Computed values

PET-OMAD-S+D3(BJ) (machine-learned potential) gives ordered Cd0.25Zn0.75S0.5Te0.5 (space group R3m) a ΔH_f of -0.47 eV per atom.